Computed values

Within HSE06 (partly with r²SCAN force constants) + T-matrix and Boltzmann transport, C on N's site in β-Si3N4 [P63/m] (2c (on the threefold axis) N site, charge +1, C relaxed off the site, no free-carrier scattering, 1e20 defects/cm³) (remark: the same calculation in r2SCAN missed its lab check on dopants that give free carriers; this method makes the pure crystal's conductivity far too high) is found to have an average mass-only phonon-defect scattering rate at 2 THz of 0.00063 ns⁻¹, an average mass-only phonon-defect scattering rate at 3 THz of 0.0043 ns⁻¹, an average mass-only phonon-defect scattering rate at 4 THz of 0.0088 ns⁻¹, an average mass-only phonon-defect scattering rate at 6 THz of 0.065 ns⁻¹, an average mass-only phonon-defect scattering rate at 8 THz of 0.35 ns⁻¹ and an average mass-only phonon-defect scattering rate at 12 THz of 2.9 ns⁻¹.

Beryllium diffusion via vacancies in Ti2AlN [P6_3/mmc] (on Al's site, paired with a vacancy of Al) was studied in RPBE on r²SCAN geometries (remark: the same calculation in r2SCAN missed its lab check), where its activation energy of diffusion at a fixed vacancy concentration equals 0.76 eV.